Computed values

TlPuSe2 [R-3m] | r2SCAN+rVV10 shifted to the HSE06 gap | long-wavelength index of refraction: 2.60 | ε∞: 6.78 | refractive index at 589 nm: 2.82 | double refraction at long wavelengths: 0.123 | birefringence Δn at 589 nm: 0.256 | direct absorption edge (α = 1 μm⁻¹): 2.49 eV
Sc2PdSi2 [C2/m] | HSE06 | calculated energy band gap: 0.00 eV
PtBi2 [Pbca] | r2SCAN+rVV10 | closest Pt–Bi contact distance: 2.75 Å
Al₁₀Si₂O₁₉ [Pm, no. 6] | r2SCAN | C11: 182 GPa | C12: 48.7 GPa | C13: 70.1 GPa | C22: 370 GPa | C23: 97.6 GPa | C33: 142 GPa